First-principles data

Compound  Symmetry  System  Method  Remark  Result  measured
Ge2 Si5 Sn1  No. 25  neutral germanium vacancy (V_Ge) (site 1 of 2), 32-atom cell, from the pure elements  PET-OMat-S (machine-learned potential)  -  formation energy E_f 1.74 eV  -
germanium ditelluride(1 1 0) slab  No. 122  10.3 Å film  BEEF-vdW  doubtful: it includes the strain energy of another functional's geometry  specific surface energy 0.35 J/m2  -
Mn1 N3 Zn2(1 0 0) slab  No. 36  9.4 Å film  DFT-PBEsol  not the ground state  net magnetic moment μ 0.29 Bohr magnetons per atom  -
O1 Pd1 Sc3  No. 63  neutral scandium vacancy (V_Sc) (14-fold site), 30-atom cell  DFT-PBEsol  -  density of electronic states g(E) within roughly 0.4 eV on either side of the Fermi level 0.840 states/eV per atom  -
Zr4VN4  I4/m  (110) surface, 9.8 Å film  rev-vdW-DF2  doubtful: it includes the strain energy of another functional's geometry  specific surface energy 2.89 J/m2  -
Au3 Lu3 Sb4  No. 220  -  DFT-HSE06  -  lattice constant a 9.795 Å  a = 9.723 Å (Au3Y3Sb4 type)
Ba1 Ga2 Ir1  No. 166  -  DFT-r2SCAN  -  lattice constant a 4.301 Å; c-axis lattice parameter 17.76 Å; density 8.211 g/cm3; mean nearest-neighbor separation 2.772 Å; minimum distance between any two atoms 2.548 Å  -
Al4 Cu2 Fe1(10-11) slab  No. 166  10.5 Å film  DFT-PBEsol  -  specific surface energy 1.64 J/m2  -
Sr2CuAsO  P21/m  -  DFT-HSE06  -  calculated VBM–CBM gap 1.43 eV  -
Ag5 Au1 Ge2  No. 38  -  DFT-PBEsol  -  atomic volume 16.8 A^3/atom  -
Al4 C3 N1 Ti8  No. 10  neutral aluminum vacancy (V_Al) (site 2 of 2), 32-atom cell, from the pure elements  DFT-HSE06  doubtful: it includes the strain energy of another functional's geometry  formation energy E_f 3.44 eV  -
SrMg2PtIn  I4mm  -  HSE03  -  density of electronic states g(E) within roughly 0.4 eV on either side of the Fermi level 0.474 states/eV per atom  -
Ag1 Au1 Pd1 Sn1(11-20) slab  No. 156  6.2 Å film  TM  -  density of electronic states g(E) within roughly 0.2 eV on either side of the Fermi level 0.405 states/eV per atom  -
Ru2 Ti3(1 0 1) slab  No. 123  11.9 Å film  HSEsol  -  density of electronic states g(E) within roughly 0.2 eV on either side of the Fermi level 0.410 states/eV per atom  -
Cu1 O6 Pt1 Sr3  No. 15  antimony on the platinum site (Sb_Pt), 1 in 4  DFT-PBEsol  not the ground state  M_tot per cell 3 μB; largest local magnetic moment (spin contribution) 0.488 μB  -
B11 TiAg  No. 129  manganese on the titanium site (Mn_Ti), 1 in 16  DFT-r2SCAN  -  density of electronic states g(E) within roughly 0.4 eV on either side of the Fermi level 0.535 states/eV per atom; degree of spin polarisation around E_F 12.72 %; M_tot per cell 4.173 μB; largest local magnetic moment (spin contribution) 3.906 μB  -
V4InC2Sb  P-6m2  Zn substituting for In, 1 in 4  r2SCAN+SOC  -  density of electronic states g(E) within roughly 0.4 eV on either side of the Fermi level 0.735 states/eV per atom  -
Ag2 In1 Sr2(1 0 1) slab  No. 127  9.4 Å film  DFT-r2SCAN  -  specific surface energy 0.64 J/m2  -
Ge2 La1 Ni2 Ti1(11-20) slab  No. 164  4.1 Å film  DFT-PBEsol  -  specific surface energy 1.71 J/m2  -
Ta3 V1 W4(1 1 0) slab  No. 123  6.7 Å film  r2SCAN+D3(BJ)-ATM+SOC  doubtful  density of electronic states g(E) within roughly 0.2 eV on either side of the Fermi level 0.868 states/eV per atom  -
Pt1 Ru1 Sc1 Sn1(1 0 0) slab  No. 119  8.6 Å film  DFT-PBEsol  -  density of electronic states g(E) within roughly 0.2 eV on either side of the Fermi level 0.488 states/eV per atom  -
HfZrSnN  P-6m2  neutral N vacancy, 32-atom cell, from the pure elements  DFT-HSE06  doubtful: it includes the strain energy of another functional's geometry  formation energy E_f 3.34 eV  -
ilmenite nickel titanate  No. 148  bismuth on the titanium site (Bi_Ti), 7.14% Bi  DFT-PBEsol  not the ground state  M_tot per cell 27 μB; largest local magnetic moment (spin contribution) 1.520 μB  -
SrPdZnGe2  I-4m2  Pt substituting for Pd, 1 in 5  r2SCAN+rVV10  -  substitutional energy -0.14 eV  -
Cu2 Li1 Se4 Ta1  No. 111  hafnium on the tantalum site (Hf_Ta), 1 in 4  DFT-HSE06  doubtful: it includes the strain energy of another functional's geometry  substitutional energy 0.19 eV  -
Ag3AuSn2S4Te2  P1  -  PET-OMAD-S+D3(BJ) (machine-learned potential)  -  ΔE_f -0.14 eV atom⁻¹  -
In1 N1 Y2(0 0 1) slab  No. 63  4.8 Å film  DFT-PBEsol  -  WF 2.99 eV  -
Cd1 Pb1 Se4 Sn2  No. 12  -  DFT (LDA)  -  atomic volume 25.6 A^3/atom  -
Al7 La4 Ni1 Pd6 Pt2  No. 111  far pair  HISS  doubtful: it includes the strain energy of another functional's geometry  pair interaction energy (negative = attractive) -0.206 eV  -
Cr1 N6 Ti5(0 1 0) slab  No. 12  13.3 Å film  DFT-HSE06  not the ground state  WF 3.10 eV  -
Sb5 Se1 Y6  No. 12  neutral nitrogen interstitial defect (N_i), 36-atom cell  vdW-DF-cx  -  density of electronic states g(E) within roughly 0.4 eV on either side of the Fermi level 0.211 states/eV per atom  -
TiSi2C3  Imm2  -  DFT-HSE06  -  atomic volume 11.2 A^3/atom  -